Computed values

## C18H42B20 (P-1)
r2SCAN+rVV10 results
mean Bader basin volume (C): 10.0 Å³
mean Bader basin volume (H): 9.0 Å³
mean Bader basin volume (B): 5.6 Å³